DFT results

HSE06 on r2SCAN+rVV10 geometries gives a free-standing (100) film of 6 cation layers cut from monoclinic (P21/c) HfO2 (with 2 × (O replaced by 2 F) on each face per 27 Å² cell) (remark: not checked against measurements; the k-mesh can miss a band edge) an ionization energy averaged over both surfaces of 7.98 eV, an EA (average of both surfaces) of 2.37 eV and a theoretical band-gap energy (counting any surface states) of 5.61 eV.
HSE06 on r2SCAN+rVV10 geometries predicts that an unsupported (100) nanosheet comprising 6 cationic layers of antipolar Pbca-Hf0.5Zr0.5O2 (indices based on a 10.0 × 5.2 × 5.1 Å unit cell, alternating Hf/Zr layers, 2 NH substituted for O per 27 Å² on each side) (remark: not checked against measurements; sensitive to the arrangement of H; the k-mesh can miss a band edge) has an ionization energy averaged over both surfaces of 6.23 eV, an EA (average of both surfaces) of 1.58 eV and a theoretical band-gap energy (counting any surface states) of 4.65 eV.
r2SCAN+rVV10 predicts that a free-standing (010) film of 6 cation layers cut from antipolar orthorhombic (Pbca) ZrO2 (indexed on a 10.1 × 5.3 × 5.1 Å cell, bare) (remark: the same calculation in HSE06 missed its lab check; the k-mesh can miss a band edge) has an ionisation energy I from bulk E_v (mean of top and bottom faces) of 8.93 eV.